the third intermediate in the aqueous oxidation of the Ge-Si bond of GeH(OH)2-SiH3 (a cluster model of SiGe) by H2O2 with HCl, 3 further explicit waters, etchant at 1 mol/L, its parts already together, multistep oxidation; at this point: with the bond broken and nothing in its place by B3LYP-D4/C-PCM => Ge-Si bond distance (bond to the leaving group) 5.225 Å
second transition state in the aqueous oxidation of the Ge-Si bond of Ge(SiH3)2(OH)-SiH3 (a cluster model of SiGe) by H2O2 with HF, 3 further explicit waters, etchant at 1 mol/L, its parts already together, multistep oxidation; at this point: Ge-Si breaks by B3LYP-D4/C-PCM => Ge-Si bond distance (bond to the leaving group) 2.631 Å, magnitude of the imaginary wavenumber 199 cm-1
intermediate II of the aqueous-phase cleavage of Ge–Si in Ge(OH)3–SiH3 (SiGe cluster) by OH⁻ together with N(CH3)4⁺, 3 further explicit waters, etchant at 1 mol/L, its parts already together, associative path; at this point: with the bond broken and a new group on the center by B3LYP-D4/C-PCM => Ge-Si bond distance (bond to the leaving group) 4.158 Å
the first transition state in the aqueous oxidation of the Ge-Si bond of GeH(SiH3)(OH)-SiH3 (a cluster model of SiGe) by ClO⁻, 3 further explicit waters, etchant at 1 mol/L, multistep oxidation; at this point: Si-O forms by B3LYP-D4/C-PCM => Ge-Si bond distance (bond to the leaving group) 2.402 Å, magnitude of the imaginary wavenumber 75 cm-1
first TS of Ge-Si cleavage (SiGe cluster model GeH(OH)2-SiH3, etchant HF with H3O⁺, aqueous), 3 further explicit waters, etchant at 1 mol/L, its parts already together, associative path; at this point: Ge-F forms and 2 H transfers by B3LYP-D4/C-PCM => Ge-Si bond distance (bond to the leaving group) 2.388 Å, magnitude of the imaginary wavenumber 170 cm-1, length of the forming Ge–F bond 2.244 Å, angle of the bond being formed to the leaving-group bond 82 degrees